First-principles data

harmonic transition-state theory on RPBE//rev-vdW-DF2 predicts that the reaction Rh(C2H4)2(acac)* → Rh(C2H4)2* + acac* on Rh(111) precovered with 10.2 O per nm² (1.57 nm² cell, acac: acetylacetonate) (remark: may be too fast, as any rise to the separated fragments isn't counted) has a log10 γ (reaction probability per gas-phase collision with the surface, no blocking by the layer, 300 °C) of -25.6.